LuAcS3 (Pnma) was studied in r2SCAN, where its density equals 6.90 g/cc and its cohesive energy equals 5.79 eV atom⁻¹.
Within r²SCAN+rVV10, Al3 H3 Li4 (#166) is found to have a density of 1.63 g/cc, a cohesive energy of 2.74 eV atom⁻¹ and a DOS at the Fermi level of 0.169 per eV per atom.
B2 Cr1 Ta2 (#127) was studied in r2SCAN, where its density equals 12.82 g/cc, its formation energy with respect to competing phases equals -21 meV atom⁻¹, its cohesive energy equals 7.08 eV atom⁻¹ and its DOS at the Fermi level equals 0.27 per eV per atom.
thallium hexafluorogermanate (#225) was studied in r2SCAN, where its density equals 6.39 g/cc, its formation energy with respect to competing phases equals -52 meV atom⁻¹ and its cohesive energy equals 3.94 eV atom⁻¹.
Within r2SCAN, SrSnS2 (Pm) is found to have a density of 4.33 g/cc, a formation energy with respect to competing phases of 23 meV atom⁻¹ and a cohesive energy of 4.20 eV atom⁻¹.
Within r²SCAN+rVV10, Li5 P3 Ti1 (#44) is found to have a density of 1.95 g/cc, a formation energy with respect to competing phases of 9 meV atom⁻¹ and a cohesive energy of 3.51 eV atom⁻¹.
Within r2SCAN, C3 In2 Zr5 (#166) is found to have a density of 6.91 g/cc, a formation energy with respect to competing phases of 0 meV atom⁻¹, a cohesive energy of 6.49 eV atom⁻¹ and a DOS at the Fermi level of 0.24 per eV per atom.
Ca3ErGa2 (P21/m) was studied in r2SCAN, where its density equals 4.26 g/cc, its formation energy with respect to competing phases equals 31 meV atom⁻¹ and its DOS at the Fermi level equals 0.72 per eV per atom.